1. CsScS2 (R-3m, #166), neutral S-site vacancy (V_{S}), 28-atom cell: DFT-PBEsol (remark: doubtful: the moment doesn't fit the electron count, so bands are partly filled on this k-mesh) net spin moment of the cell 1.543 μB, largest spin moment on one atom 0.099 μB
2. β′-MoO3, Lu-on-Mo substitution (Lu_{Mo}) (site 1 of 2), 1 in 8: DFT-r2SCAN net spin moment of the cell 3 μB, largest spin moment on one atom 0.821 μB
3. Ge3Si3N8 (R3, #146), Ga-on-Ge substitution (Ga_{Ge}), 1 in 6: DFT-PBEsol net spin moment of the cell 0.999 μB, largest spin moment on one atom 0.098 μB
4. Sb2AsS2 (C2/m, #12), Ru-on-Sb substitution (Ru_{Sb}) (3-fold site), 1 in 12: DFT (LDA) (remark: doubtful) net spin moment of the cell 0.435 μB, largest spin moment on one atom 0.183 μB
5. NaMnCl3 (R-3, #148), neutral Na-site vacancy (V_{Na}), 30-atom cell: DFT-PBEsol net spin moment of the cell 29 μB, largest spin moment on one atom 4.274 μB
6. MgCoCrS4 (Imma, #74), neutral Cr-on-Co antisite (Cr_{Co}), 28-atom cell: MVS net spin moment of the cell 14.98 μB, largest spin moment on one atom 3.076 μB
7. TaVO5 (Pnma, #62), Br-on-O substitution (Br_{O}) (site 1 of 4), 1 in 20: r²SCAN+D3(BJ) net spin moment of the cell 1 μB, largest spin moment on one atom 0.624 μB
8. MgInAlTe4 (I-4), Ti substituting for In, 1 in 5: DFT-PBEsol net spin moment of the cell 1 μB, largest spin moment on one atom 0.716 μB
9. HfSnS4 (P-3m1), Al substituting for Sn, 25% Al: rev-vdW-DF2 (remark: doubtful) net spin moment of the cell 0.470 μB, largest spin moment on one atom 0.140 μB
10. chalcopyrite MgSiP2, Ir-on-Si substitution (Ir_{Si}), 1 in 10: DFT-r2SCAN net spin moment of the cell 0.999 μB, largest spin moment on one atom 0.335 μB
11. Ca6RuO8 (I4/mmm, #139), neutral O-site vacancy (V_{O}) (5-fold site), 30-atom cell: DFT-PBEsol net spin moment of the cell 4 μB, largest spin moment on one atom 1.436 μB
12. CaSc4NiO8 (R3m, #160), Cl-on-O substitution (Cl_{O}) (next to 1 Ni and 3 Sc), 1 in 16: TM net spin moment of the cell 3 μB, largest spin moment on one atom 1.594 μB
13. β-Sr2SiO4, Hf-on-Sr substitution (Hf_{Sr}) (8-fold site), 1 in 8: DFT-PBEsol net spin moment of the cell 1.917 μB
14. BaNi2P2O8 (R-3), Sn substituting for P, 1 in 8: BEEF-vdW (remark: not the ground state) net spin moment of the cell 15 μB, largest spin moment on one atom 1.597 μB
15. Ba3ScTi2O9 (P-3m1), neutral O vacancy (next to 1 Sc and 1 Ti), 30-atom cell: DFT-PBEsol (remark: doubtful) net spin moment of the cell 0.000 μB
16. Ca2MgSi2O7 (P-421m, #113), Cu-on-Mg substitution (Cu_{Mg}), 1 in 4: PBEsol+D3(BJ) net spin moment of the cell 1 μB, largest spin moment on one atom 0.600 μB